| Crystal | System | Method | Remark | Minimum adsorbate–surface H–Cu distance [Å] | Minimum adsorbate–surface H–Al distance [Å] |
|---|---|---|---|---|---|
| atomic H adsorbed on Al-terminated θ-CuAl2(001) precovered with 13.7 H per nm² | 1.83 nm² cell | rev-vdW-DF2 | the surface itself rearranges; may include a further rebuilding of the surface | 1.59 | 1.91 |